Calculated properties

r2SCAN+rVV10 predicts that a C atom (bonded to H, 2 C and Co) of intact adsorbed CoCp(CO)2 on bare TiN(100) (coverage 0.86 per nm²) (remark: partly dissociated, with a bond stretched by over 18%) has a bond length C-H of 1.12 Å, a shortest bond length C-C of 1.42 Å, a longest bond length C-C of 1.43 Å, a bond length C-Co of 2.28 Å and a height above the adsorbate-free surface's top heavy atom of 2.6 Å.
a mean-field microkinetic model on optB88-vdW//rev-vdW-DF2 (worse than guessing on published processes) gives Rh growth on Rh(111) by thermal ALD, half-cycle A: RhH(PF₃)₄, half-cycle B: NH₃ (doses: 10 Pa for 2 s then 100 Pa for 10 s, with 5 s purges) (remark: this model missed its lab check; self-limited growth, with solid Rh2P favoured; the precursor alone deposits more if its residues can form a compound; not yet steady; growth that counts as self-limited may still rise with the dose) a net Rh growth per cycle (200 °C) of 17 atoms/nm².
LAK on r2SCAN geometries predicts that an In atom (bonded to 6 O; 2.93 Å from the defect) at interstitial H (charge -1; as a hydroxyl; nearest metals Ga at 2.4 Å, Ga at 2.5 Å, In at 2.6 Å, In at 2.9 Å and Ga at 3.3 Å) in a-In–Ga–Zn–O with cation ratio In:Ga:Zn = 3:2:1 (remark: such values missed their lab check, which had only other elements; a learned potential made the glass; metals trap two of the electrons, and in HSE06 such forms are almost never as stable as charge +1) has a quadrupole coupling C_Q of ¹¹⁵In of 132 MHz.
PBEsol ΔSCF on r2SCAN+rVV10 geometries predicts that a C atom (bonded to 3 H and N; one of 6 alike) of intact adsorbed ZrCp(NMe2)3 on clean MgO(100) surface (0.71 nm⁻² coverage) (remark: not checked against measurements; a bond of the surface opens) has a core-level C 1s binding-energy shift (relative to C bonded to 3 H and N in gaseous ZrCp(NMe2)3) of -0.85 eV.
RPBE on rescaled rev-vdW-DF2 geometries predicts that subsurface interstitial O under the Ni-terminated δ-Ni₂Si(100) surface (with b < a < c, O loading of 1.9 atoms/nm², energetically preferred site down to 2.15 Å beneath the surface) (remark: the same calculation in rev-vdW-DF2 missed its lab check on pure metals; the clean slab may be magnetic; a whole plane shifted sideways, so it may depend on the slab's size) has an absorption energy (O taken from gaseous H2O minus H2, negative if exothermic) of 2.48 eV.
PBEsol on HSE06 geometries gives a defect pair of a strontium atom occupying a zirconium lattice site and a niobium atom occupying a zirconium lattice site (Sr_Zr–Nb_Zr) in m-zirconia (charge state 0, total spin 1/2, approximate point group C1) (remark: this charge is never the stable one) a net spin on all the Nb atoms of 0.00 electrons, a net spin on all the O atoms of 1.00 electrons, a net spin on all the Sr atoms of 0.02 electrons and a net spin on all the Zr atoms of -0.02 electrons.
DD-PBE0 on r2SCAN geometries gives an extra Sc atom in organosilicate glass (SiCOH) with one methyl group to each Si (q = +1, mean over supercells) (remark: not checked against measurements; the glass is a bond-switching model; a lower path may be missing; a saddle is unconfirmed) a barrier to migrate 10 Å from its lowest site of 4.69 eV.
B3LYP-D4/C-PCM gives the aqueous cleavage of the Ge-Ge bond of GeH2(GeH3)-GeH3 (a cluster model of germanium) by water (4 further explicit waters, in pure water, direct path with no adduct) (remark: this method missed its lab check; ωB97M-V's barriers for Ge and SiGe are far above those from measured etch rates) a Gibbs energy rise at 25 °C (between the two points that set ωB97M-V's barrier) of 179.8 kJ/mol.